Simulation summary

ZnNbHf2 (P4/mmm) by PBEsol+DMFT → largest screened d-shell local moment in the paramagnetic phase 0.195 μ_B, largest instantaneous d-electron local moment 1.757 μ_B, quasi-particle mass in units of the bare band mass 1.063
SrScAgTe3 (Cmcm) by HSE06 hybrid DFT → bulk modulus K 41 GPa